Calculated properties

- Ti$_2$Zn$_2$Al(041) surface [Cmmm]: DFT (r2SCAN) surface formation energy 1.67 J/m^2
- Pd2Au3In3 [P-62m], (20-21) surface: RPBE surface formation energy 0.55 J/m^2
- Na6GaAs3 [P-1], (1-10) surface: r2SCAN+rVV10 (remark: perhaps lowered by a distortion) surface formation energy 0.45 J/m^2
- sodium hexabromorhenate (Na$_2$ReBr$_6$) [R$\bar{3}$], (0001) slab: r2SCAN+rVV10 surface formation energy 0.10 J/m^2